Simulation summary

According to HSE, a Zn dopant on an In site (ZnIn) in pyrochlore indium disilicate (1-in-8 replacement) has a calculated widest gap near the Fermi level of 3.346 eV, a calculated gap between filled and empty levels of 0.000 eV, a net spin moment of the cell of 1 μB and a largest spin moment on one atom of 0.159 μB.

At the TASK level, Tl2Cu2HfSe4 (space group C2/m) shows a calculated widest gap near the Fermi level of 0.743 eV and a calculated gap between filled and empty levels of 0.743 eV.